First-principles data

Sm4Mg3Co2 in P2/m was studied in DFT (r2SCAN), where its shear modulus equals 21.9 GPa, its modulus of elasticity equals 56.3 GPa, its Poisson's ratio ν equals 0.28, its volumetric mass density equals 5.81 g cm⁻³, its K equals 43.3 GPa and its universal anisotropy equals 0.97.
ScNi<sub>2</sub>B in P6<sub>2</sub>22 was studied in DFT (r2SCAN), where its shear modulus equals 63.2 GPa, its modulus of elasticity equals 168 GPa, its Poisson's ratio ν equals 0.33, its volumetric mass density equals 5.97 g cm⁻³, its K equals 168 GPa and its universal anisotropy equals 0.15.
Within DFT (r2SCAN), Ba<sub>2</sub>SrZn<sub>3</sub> in P4/mmm is found to have a shear modulus of 17.0 GPa, a modulus of elasticity of 41.5 GPa, a Poisson's ratio ν of 0.22, a volumetric mass density of 4.80 g cm⁻³, a K of 24.9 GPa and a universal anisotropy of 0.16.
Within DFT (r2SCAN), half-Heusler ZrRhBi is found to have a shear modulus of 57.0 GPa, a modulus of elasticity of 150 GPa, a Poisson's ratio ν of 0.31, a volumetric mass density of 10.2 g cm⁻³, a K of 134 GPa and a universal anisotropy of 0.01.
SrCa3Pt2 in Pmc21 was studied in DFT (r2SCAN), where its shear modulus equals 18.2 GPa, its modulus of elasticity equals 48.3 GPa, its Poisson's ratio ν equals 0.33, its volumetric mass density equals 6.10 g cm⁻³, its K equals 47.3 GPa and its universal anisotropy equals 0.47.
Within DFT (r2SCAN), CuMg<sub>30</sub>AlO<sub>32</sub> in P4/mmm is found to have a shear modulus of 127 GPa, a modulus of elasticity of 305 GPa, a Poisson's ratio ν of 0.20, a volumetric mass density of 3.72 g cm⁻³, a K of 168 GPa and a universal anisotropy of 0.22.
Within DFT (r2SCAN), Sc<sub>3</sub>TaRh<sub>4</sub> in P4/mmm is found to have a shear modulus of 52.8 GPa, a modulus of elasticity of 141 GPa, a Poisson's ratio ν of 0.33, a volumetric mass density of 9.19 g cm⁻³, a K of 142 GPa and a universal anisotropy of 0.19.
Within DFT (r2SCAN), Sc<sub>4</sub>Co<sub>2</sub>RhGa in R-3m is found to have a shear modulus of 61.4 GPa, a modulus of elasticity of 154 GPa, a Poisson's ratio ν of 0.25, a volumetric mass density of 5.80 g cm⁻³, a K of 105 GPa and a universal anisotropy of 0.08.
TmAgPb in P-62m was studied in DFT (r2SCAN), where its shear modulus equals 35.2 GPa, its modulus of elasticity equals 91.5 GPa, its Poisson's ratio ν equals 0.30, its volumetric mass density equals 11.2 g cm⁻³, its K equals 76.3 GPa and its universal anisotropy equals 0.22.
ordered Zr<sub>1.5</sub>Ti<sub>0.5</sub>Pd in P4mm was studied in DFT (r2SCAN), where its shear modulus equals 48.7 GPa, its modulus of elasticity equals 130 GPa, its Poisson's ratio ν equals 0.34, its volumetric mass density equals 7.78 g cm⁻³, its K equals 133 GPa and its universal anisotropy equals 0.85.
Within DFT (r2SCAN), Ta5RhPt4 in P4/mmm is found to have a shear modulus of 118 GPa, a modulus of elasticity of 308 GPa, a Poisson's ratio ν of 0.31, a volumetric mass density of 18.5 g cm⁻³, a K of 264 GPa and a universal anisotropy of 1.5.
Within DFT (r2SCAN), NbV<sub>4</sub>W<sub>3</sub> in Pmmm is found to have a shear modulus of 41.1 GPa, a modulus of elasticity of 116 GPa, a Poisson's ratio ν of 0.42, a volumetric mass density of 12 g cm⁻³, a K of 234 GPa and a universal anisotropy of 1.6.
Within DFT (r2SCAN), Fe<sub>3</sub>Te<sub>4</sub> in R-3 is found to have a shear modulus of 8.9 GPa, a modulus of elasticity of 24.7 GPa, a Poisson's ratio ν of 0.38, a volumetric mass density of 6.89 g cm⁻³, a K of 34.7 GPa and a universal anisotropy of 6.6.
monoclinic BiKP4O12 in P21/c was studied in DFT (r2SCAN), where its shear modulus equals 29.5 GPa, its modulus of elasticity equals 75.4 GPa, its Poisson's ratio ν equals 0.28, its volumetric mass density equals 3.80 g cm⁻³, its K equals 53.9 GPa and its universal anisotropy equals 0.88.
CuAu<sub>5</sub>Ga<sub>4</sub> in C2/m was studied in DFT (r2SCAN), where its shear modulus equals 22.7 GPa, its modulus of elasticity equals 63.4 GPa, its Poisson's ratio ν equals 0.40, its volumetric mass density equals 12.4 g cm⁻³, its K equals 92.5 GPa and its universal anisotropy equals 2.4.
HfIrSn in P-62m was studied in DFT (r2SCAN), where its shear modulus equals 71.5 GPa, its modulus of elasticity equals 189 GPa, its Poisson's ratio ν equals 0.32, its volumetric mass density equals 14.3 g cm⁻³, its K equals 178 GPa and its universal anisotropy equals 0.16.
tetragonal Ir2DySi2 in P4/nmm was studied in DFT (r2SCAN), where its shear modulus equals 71.0 GPa, its modulus of elasticity equals 190 GPa, its Poisson's ratio ν equals 0.34, its volumetric mass density equals 12.1 g cm⁻³, its K equals 196 GPa and its universal anisotropy equals 0.02.
HgBi<sub>2</sub> in P-3m1 was studied in r2SCAN+rVV10, where its shear modulus equals 12.3 GPa, its modulus of elasticity equals 32.0 GPa, its Poisson's ratio ν equals 0.30, its volumetric mass density equals 10.7 g cm⁻³, its K equals 26.3 GPa and its universal anisotropy equals 4.3.
Sr<sub>2</sub>FeUO<sub>6</sub> in P2<sub>1</sub>/c was studied in r2SCAN+U, where its shear modulus equals 46.3 GPa, its modulus of elasticity equals 123 GPa, its Poisson's ratio ν equals 0.33, its volumetric mass density equals 6.68 g cm⁻³, its K equals 117 GPa and its universal anisotropy equals 0.20.
Within DFT (r2SCAN), BaSr4Al5Sn in P-6m2 is found to have a shear modulus of 20.7 GPa, a modulus of elasticity of 52.4 GPa, a Poisson's ratio ν of 0.26, a volumetric mass density of 3.75 g cm⁻³, a K of 36.8 GPa and a universal anisotropy of 0.01.
MgMo<sub>2</sub>Ir<sub>3</sub> in P4/mmm was studied in DFT (r2SCAN), where its shear modulus equals 138 GPa, its modulus of elasticity equals 347 GPa, its Poisson's ratio ν equals 0.26, its volumetric mass density equals 14.8 g cm⁻³, its K equals 237 GPa and its universal anisotropy equals 0.64.
Within DFT (r2SCAN), rhombohedral IrFeTi2Sb2 in R3m is found to have a shear modulus of 64.1 GPa, a modulus of elasticity of 165 GPa, a Poisson's ratio ν of 0.29, a volumetric mass density of 8.76 g cm⁻³, a K of 131 GPa and a universal anisotropy of 0.02.
LaAuN in I4/mmm was studied in DFT (r2SCAN), where its shear modulus equals 18.8 GPa, its modulus of elasticity equals 52.7 GPa, its Poisson's ratio ν equals 0.40, its volumetric mass density equals 9.31 g cm⁻³, its K equals 88.1 GPa and its universal anisotropy equals 33.
Within DFT (r2SCAN), SrCaAuZn in Amm2 is found to have a shear modulus of 14.9 GPa, a modulus of elasticity of 39.3 GPa, a Poisson's ratio ν of 0.32, a volumetric mass density of 5.78 g cm⁻³, a K of 35.9 GPa and a universal anisotropy of 0.32.
Within r2SCAN+rVV10, BaSrAu2Sb2 in P-3m1 is found to have a shear modulus of 32.7 GPa, a modulus of elasticity of 82.0 GPa, a Poisson's ratio ν of 0.25, a volumetric mass density of 8.21 g cm⁻³, a K of 50.8 GPa and a universal anisotropy of 0.50.
CaAgF<sub>6</sub> in P-1 was studied in DFT (r2SCAN), where its shear modulus equals 19.8 GPa, its modulus of elasticity equals 51.6 GPa, its Poisson's ratio ν equals 0.30, its volumetric mass density equals 3.93 g cm⁻³, its K equals 41.3 GPa and its universal anisotropy equals 5.9.
Within r2SCAN+U, Ni<sub>3</sub>(SeO<sub>3</sub>)<sub>3</sub>·H<sub>2</sub>O in P-1 is found to have a shear modulus of 29.6 GPa, a modulus of elasticity of 73.4 GPa, a Poisson's ratio ν of 0.24, a volumetric mass density of 4.31 g cm⁻³, a K of 45.0 GPa and a universal anisotropy of 0.52.
Within DFT (r2SCAN), V6Zn2C in P-62m is found to have a shear modulus of 85.0 GPa, a modulus of elasticity of 220 GPa, a Poisson's ratio ν of 0.29, a volumetric mass density of 6.64 g cm⁻³, a K of 177 GPa and a universal anisotropy of 0.61.
Within DFT (r2SCAN), TiRu<sub>3</sub>Ga<sub>2</sub> in P4/mmm is found to have a shear modulus of 111 GPa, a modulus of elasticity of 286 GPa, a Poisson's ratio ν of 0.29, a volumetric mass density of 9.85 g cm⁻³, a K of 228 GPa and a universal anisotropy of 0.02.
Sr<sub>2</sub>MgRh<sub>4</sub>Sn<sub>3</sub> in P-4m2 was studied in DFT (r2SCAN), where its shear modulus equals 31.6 GPa, its modulus of elasticity equals 85.3 GPa, its Poisson's ratio ν equals 0.35, its volumetric mass density equals 7.37 g cm⁻³, its K equals 94.2 GPa and its universal anisotropy equals 0.25.
Zr<sub>4</sub>Sn<sub>2</sub>CN in P-3m1 was studied in DFT (r2SCAN), where its shear modulus equals 84.7 GPa, its modulus of elasticity equals 212 GPa, its Poisson's ratio ν equals 0.25, its volumetric mass density equals 7.38 g cm⁻³, its K equals 143 GPa and its universal anisotropy equals 0.06.
Within DFT (r2SCAN), Ba<sub>3</sub>Mg<sub>7</sub>Sn<sub>4</sub> in C2/m is found to have a shear modulus of 26.6 GPa, a modulus of elasticity of 64.2 GPa, a Poisson's ratio ν of 0.21, a volumetric mass density of 4.27 g cm⁻³, a K of 36.0 GPa and a universal anisotropy of 0.61.